Calculated properties

compound & case & functional & remark & result \\
\hline
SiO2-on-Si3N4 structure & N atom (bonded to 2 Si at 1.61 Å with an angle of 122°; 3.3 Å from the defect's centre; 6.4 Å into the amorphous Si3N4 from the other interface) at interstitial Si (charge -2; 5.8 Å into the amorphous Si3N4 from the interface) in a stack & HSE06 ΔSCF & atoms' shifts narrowly missed their lab check; one small model of the interface; includes a wider rearrangement of the stack; a bond of the stack has broken & N 1s core-level shift with respect to the mean binding energy in the interior of a-Si3N4 without the defect -3.36 eV \\
Ge(111), with one H on each top Ge atom & ordered monolayer of the alkyne C20H38 (Ge-H* + R-C≡CH → Ge-CH=CHR*, R = octadecyl), 4.81 molecules per nm², 2 per cell & rev-vdW-DF2 & this kind of calculation missed its lab check; such changes were mostly too negative & ΔWF upon coating (vacuum-level offset, band bending not included) -1.09 eV \\
alpha-Al2O3 & C_Al–F_O, charge +3, C1 symmetry, local vibrational mode: the highest of 3 & RPBE at r²SCAN's lattice & its lab check passed, but had no case like this & harmonic frequency 1378 cm-1 \\
gaseous MgCl(OH) & name: chloro(hydroxo)magnesium & G0W0@ωB97X-D3(BJ)//ωB97X-D3(BJ) & - & IE of occupied level 1, numbered from the top with degenerate levels merged 11.4 eV \\
gaseous Te(CF3)Cl & name: chloro(trifluoromethyl)tellurium & binary-encounter-Bethe (BEB) theory on G0W0 levels//ωB97X-D3(BJ) & not checked against measurements & Maxwellian electron-impact ionization rate coefficient at Te = 2 eV 3.8e-16 m³/s; Maxwellian electron-impact ionization rate coefficient at Te = 3 eV 2.7e-15 m³/s; Maxwellian electron-impact ionization rate coefficient at Te = 5 eV 1.7e-14 m³/s; Maxwellian electron-impact ionization rate coefficient at Te = 10 eV 8.5e-14 m³/s \\
gaseous BCl2(NC4H8) & name: dichloro(pyrrolidino)borane & B2GP-PLYP-D3(BJ)//ωB97X-D3(BJ) & not checked against measurements & adiabatic ionization energy 8.85 eV \\
gas-phase dissociative electron attachment e⁻ + Co(MeCp)(C4H6) → Co(MeCp)⁻ + 1,3-C4H6 & ligand: butadiene & PBE0-D3(BJ)//ωB97X-D3(BJ) & not checked against measurements & thermodynamic threshold energy at 0 K 1.66 eV \\
aminated monoclinic HfO2(001), with 3.8 bridging NH2 and 3.8 bridging OH per nm² & F atom (bonded to Si, and to Hf of the surface) of intact adsorbed SiF4, coverage 0.95 per nm² & HSE06 ΔSCF on r²SCAN+rVV10 geometries & not checked against measurements; the surface is metastable, as it has a lower form & chemical shift ΔEb of the fluorine 1s binding energy relative to fluorine bonded to silicon in SiF4 vapour -4.64 eV \\